When one C atom captured by the Al monovacancy in AlCo (Pm-3m) (C adjacent to 4 Co and 1 Al) is calculated with r²SCAN (remark: run without spin, though r2SCAN would give the crystal moments), the vibrational energy ħω of C in the fixed host (lowest of three modes) is 61 meV, the vibrational energy ħω of C in the fixed host (middle of three modes) is 69 meV and the vibrational energy ħω of C in the fixed host (highest of three modes) is 69 meV.